Computed values

Q: What does DFT-LDA give for MgAg (R-3m) (-4.5% biaxial strain in the (0001) plane)?
A: The density of electronic states g(E) within roughly 0.2 eV on either side of the Fermi level is 0.305 states/eV per atom, the E_strain is 40.21 meV per atom and the direction-averaged in-plane stress σ_ip (positive for tension) is -8.877 GPa.

Q: What does WC give for the tungsten molybdenum nitride WMoN2 (P-3m1, #164) ((10-10)-plane biaxial strain: +2.4%, cell clamped out of plane)?
A: The density of electronic states g(E) within roughly 0.2 eV on either side of the Fermi level is 0.484 states/eV per atom, the mean Fermi velocity ⟨v_F⟩ is 6.897 10⁵ m/s, the E_strain is 33.32 meV per atom and the direction-averaged in-plane stress σ_ip (positive for tension) is 20.70 GPa.

Q: What does DFT-LDA give for the Mo-Ta compound MoTa2 (P-3m1, #164) (at the lattice parameters of NbTa2)?
A: The density of electronic states g(E) within roughly 0.2 eV on either side of the Fermi level is 1.004 states/eV per atom.

Q: What does RPBE give for the titanium iron tin carbide Ti2Fe4SnC (P4/mmm, #123) (remark: doubtful)?
A: The density of electronic states g(E) within roughly 0.2 eV on either side of the Fermi level is 0.270 states/eV per atom.

Task: estimate the DFT-LDA result for the Hf-Ag compound Hf2Ag (I4/mmm, #139) ((001) plane strained biaxially by +3%).
Answer: density of electronic states g(E) within roughly 0.2 eV on either side of the Fermi level 0.426 states/eV per atom, mean Fermi velocity ⟨v_F⟩ 4.500 10⁵ m/s, E_strain 12.98 meV per atom and direction-averaged in-plane stress σ_ip (positive for tension) 3.531 GPa

Q: What does rev-vdW-DF2 give for the lead cadmium tin telluride PbCdSnTe4 (R3m, #160)?
A: The density of electronic states g(E) within roughly 0.2 eV on either side of the Fermi level is 0.610 states/eV per atom.

Q: What does DFT (PBE) give for L12 SnPt3 (at 2 GPa)?
A: The density of electronic states g(E) within roughly 0.2 eV on either side of the Fermi level is 0.296 states/eV per atom, the mean Fermi velocity ⟨v_F⟩ is 3.027 10⁵ m/s, the unscreened plasma energy averaged over polarisation directions is 2.264 eV and the orientationally averaged ρλ figure of merit is 31.78 10⁻¹⁶ Ω m².

Task: estimate the r2SCAN meta-GGA result for the Co-Cu-Al compound CoCuAl5 (Cm, #8).
Answer: density of electronic states g(E) within roughly 0.2 eV on either side of the Fermi level 0.411 states/eV per atom

Task: estimate the DFT (PBEsol) result for the Ag-In compound AgIn4 (C2/m, #12).
Answer: density of electronic states g(E) within roughly 0.2 eV on either side of the Fermi level 0.395 states/eV per atom

Q: What does DFT (PBE) give for HfZrIn6 (I4mm)?
A: The density of electronic states g(E) within roughly 0.2 eV on either side of the Fermi level is 0.278 states/eV per atom.

Q: What does AM05 give for a sheet of TaAsCl (+3.2% uniaxial strain along a shortest lattice vector) (remark: doubtful: the cells may differ in a second way, such as a distortion that only some of them made, so their differences needn't come from the stated change)?
A: The density of electronic states g(E) within roughly 0.2 eV on either side of the Fermi level is 0.395 states/eV per atom.

Task: estimate the DFT (PBE) result for the tungsten ruthenium oxide WRuO4 (Cmmm, #65) ((010)-plane biaxial strain: -3%, cell clamped out of plane).
Answer: density of electronic states g(E) within roughly 0.2 eV on either side of the Fermi level 0.428 states/eV per atom and direction-averaged in-plane stress σ_ip (positive for tension) -23.98 GPa

Task: estimate the DFT (PBE) result for the Lu-Cu-Sn compound LuCuSn (P63mc, #186) ((10-10) plane strained biaxially by +0.8%).
Answer: density of electronic states g(E) within roughly 0.2 eV on either side of the Fermi level 0.151 states/eV per atom

Task: estimate the DFT (PBE) result for the Ti-Ta-Ru compound TiTaRu2 (Fm-3m, #225) (remark: doubtful).
Answer: density of electronic states g(E) within roughly 0.2 eV on either side of the Fermi level 0.869 states/eV per atom

Q: What does DFT (PBE) give for Ti2W2Si3Ge (Pmm2, #25) ((010) plane strained biaxially by +2%)?
A: The density of electronic states g(E) within roughly 0.2 eV on either side of the Fermi level is 0.440 states/eV per atom.

Task: estimate the r2SCAN meta-GGA result for the titanium nitride TiN.
Answer: density of electronic states g(E) within roughly 0.2 eV on either side of the Fermi level 0.409 states/eV per atom and mean Fermi velocity ⟨v_F⟩ 7.301 10⁵ m/s

Q: What does DFT (PBE) give for NiPtGeSi (Pm, #6) (+1.5% strain along the [010] axis, no transverse cell relaxation)?
A: The density of electronic states g(E) within roughly 0.2 eV on either side of the Fermi level is 0.332 states/eV per atom, the E_strain is 1.630 meV per atom and the uniaxial stress (+ tensile, − compressive) is 2.576 GPa.

Task: estimate the DFT (PBEsol) result for the tantalum niobium carbide Ta5NbC3 (Cm, #8) ((100) plane strained biaxially by -1%).
Answer: density of electronic states g(E) within roughly 0.2 eV on either side of the Fermi level 0.250 states/eV per atom, E_strain 4.435 meV per atom and direction-averaged in-plane stress σ_ip (positive for tension) -5.316 GPa

Task: estimate the DFT (PBEsol) result for the Ru-Sn compound RuSn2 (I4/mcm, #140) (at 10 GPa).
Answer: density of electronic states g(E) within roughly 0.2 eV on either side of the Fermi level 0.600 states/eV per atom

Q: What does SCAN give for BaTi2HfO6 (P4/mmm)?
A: The density of electronic states g(E) within roughly 0.2 eV on either side of the Fermi level is 0.483 states/eV per atom.

Task: estimate the DFT-LDA result for Cd2PF (R-3m, #166) (at 10 GPa) (remark: doubtful).
Answer: density of electronic states g(E) within roughly 0.2 eV on either side of the Fermi level 0.041 states/eV per atom

Task: estimate the DFT (PBEsol) result for hexagonal AlPdY (P-62m, #189).
Answer: density of electronic states g(E) within roughly 0.2 eV on either side of the Fermi level 0.701 states/eV per atom

Task: estimate the DFT (PBEsol) result for PdPtOTe (Pmm2) (remark: doubtful).
Answer: density of electronic states g(E) within roughly 0.2 eV on either side of the Fermi level 0.177 states/eV per atom

Q: What does DFT-LDA give for the tantalum tungsten selenide TaWSe4 (P-6m2, #187) ((0001) plane strained biaxially by +0.5%)?
A: The density of electronic states g(E) within roughly 0.2 eV on either side of the Fermi level is 0.426 states/eV per atom.